Within r2SCAN, the zirconium titanium nitride Zr4TiN5 in R-3m is found to have a DOS near E_F (about ±0.2 eV) of 0.346 states/eV per atom.

Within PBEsol, Si4C3Ge in Cm (-1% uniaxial strain along [001]) is found to have a DOS near E_F (about ±0.2 eV) of 0.109 states/eV per atom, a strain-induced change in total energy of 1.150 meV atom⁻¹ and a σ (uniaxial, tension positive) of -2.790 GPa.

perovskite-type InSc3B (at 3 GPa) was studied in PBEsol, where its DOS near E_F (about ±0.2 eV) equals 1.094 states/eV per atom.

Fe2Co2PtNi intermetallic in Amm2 (+2.4% biaxial strain in the (010) plane, other dimensions held) was studied in PBEsol, where its DOS near E_F (about ±0.2 eV) equals 0.912 states/eV per atom, its spin polarization near the Fermi level equals -59.74 %, its largest on-site spin moment equals 2.794 Bohr magnetons and its average in-plane stress (σ_xx + σ_yy)/2 (tensile > 0) equals 10.25 GPa.

cubic SrRuO3 in Pm-3m was studied in WC, where its DOS near E_F (about ±0.2 eV) equals 0.565 states/eV per atom, its spin polarization near the Fermi level equals 7.24 % and its largest on-site spin moment equals 0.767 Bohr magnetons. Measurements on SrRuO3 (perovskite, Pnma) find an ordered moment of 1.4 μB (for Ru, neutron diffraction).

Within WC, CuSn intermetallic in Pm-3m is found to have a DOS near E_F (about ±0.2 eV) of 0.403 states/eV per atom and an average electron speed at the Fermi level of 12.08 10⁵ m/s.

Within LDA, NiCdGa4Bi4 intermetallic in C222 (at 4.5 GPa) is found to have a DOS near E_F (about ±0.2 eV) of 0.469 states/eV per atom.

Within LDA, In6GeS in P-6m2 (at 2 GPa) is found to have a DOS near E_F (about ±0.2 eV) of 0.378 states/eV per atom.

Within r2SCAN, Ru3Ga4 intermetallic in C2/m (+0.5% biaxial strain in the (100) plane) is found to have a DOS near E_F (about ±0.2 eV) of 0.701 states/eV per atom.

V3Sb2Se3 in P-62m (+1.2% uniaxial strain along [0001]) was studied in LDA, where its DOS near E_F (about ±0.2 eV) equals 0.810 states/eV per atom, its spin polarization near the Fermi level equals 54.60 % and its largest on-site spin moment equals 1.442 Bohr magnetons.

the lithium zinc boride LiZn3B in P6/mmm was studied in PBE (remark: doubtful), where its DOS near E_F (about ±0.2 eV) equals 0.243 states/eV per atom.

Within LDA, LiMg2Sn intermetallic in Cm (+3% shear strain between [100] and [010]) is found to have a DOS near E_F (about ±0.2 eV) of 0.332 states/eV per atom, an average electron speed at the Fermi level of 8.922 10⁵ m/s, a strain-induced change in total energy of 1.050 meV atom⁻¹ and a σ_shear of 0.543 GPa.

Within PBEsol, BaCaNb2O6 in P4/mmm (+3.6% shear strain between [001] and [110]) is found to have a DOS near E_F (about ±0.2 eV) of 0.237 states/eV per atom, a strain-induced change in total energy of 2.987 meV atom⁻¹ and a σ_shear of 2.038 GPa.

ScGe2GaTe5 in P3m1 (on the lattice of ScGe2SbTe5) was studied in rev-vdW-DF2, where its DOS near E_F (about ±0.2 eV) equals 0.388 states/eV per atom.

Within PBEsol, Sr4Bi2PN in Amm2 (remark: doubtful) is found to have a DOS near E_F (about ±0.2 eV) of 0.292 states/eV per atom.

Within LDA, TiSi in Cmmm is found to have a DOS near E_F (about ±0.2 eV) of 0.522 states/eV per atom.